Simulation summary

According to r2SCAN, ScAgHfSe4 (space group Imma) has a computed Eg (direct) of 0.651 eV. At the PBEsol level, monoclinic Cu2I4BrCl (space group Pm, no. 6) shows a computed Eg (direct) of 0.786 eV. According to HSE06, HfGe7N8O4 (space group Imm2) has a computed Eg (direct) of 1.183 eV. According to DD-r²SCANH, C10H6Tl2F4N4 (space group C2/m) (at 4 GPa) has a computed Eg (direct) of 3.742 eV. According to r²SCAN+D3(BJ), KAg2PS4 (space group I-42m) has a computed Eg (direct) of 1.940 eV. At the evGW0@r²SCAN level, tetragonal GaBAs2 (space group P-4m2, no. 115) shows a computed Eg (direct) of 1.398 eV. According to HSE12, CClF3 (space group Cmc21) (at 2 GPa) has a computed Eg (direct) of 9.312 eV. According to HSE06, triclinic BaSc2Te4O12 (space group P-1, no. 2) ([100] axis strained uniaxially by -1.2%) has a computed Eg (direct) of 4.902 eV and a median energy of optical transitions of 8.849 eV. At the PBE0 level, downeyite (SeO2) ([100] axis strained uniaxially by -2.4%) shows a computed Eg (direct) of 5.967 eV and a median energy of optical transitions of 9.441 eV. According to r2SCAN, Cs2RhF5 (space group P4/mmm) has a computed Eg (direct) of 0.789 eV. At the revM11 level, orthorhombic Li2HgSiS2Se2 (space group Fmm2, no. 42) shows a computed Eg (direct) of 7.083 eV. At the HSE06 level, rhombohedral CoRh3Bi4S4 (space group R3, no. 146) shows a computed Eg (direct) of 1.283 eV and a hole conductivity effective mass (directional harmonic mean) of 0.341 m0. According to r²SCAN+D3(BJ), orthorhombic C2H6IP (space group Pbca, no. 61) has a computed Eg (direct) of 3.213 eV. At the HSE06+D3(BJ) level, monoclinic C10H10Cl4N2Pt (space group C2/m, no. 12) (at a pressure of 1.5 GPa) shows a computed Eg (direct) of 2.120 eV. At the evGW@r²SCAN level, chalcopyrite CuGaS2 ([100] axis strained uniaxially by +0.75%) shows a computed Eg (direct) of 2.080 eV. In experiments on unstrained CuGaS2 (chalcopyrite, I-42d), the band gap is 2.4 eV (direct). At the PBEsol level, orthorhombic Rb2TlBr3 (space group Immm, no. 71) shows a computed Eg (direct) of 3.644 eV.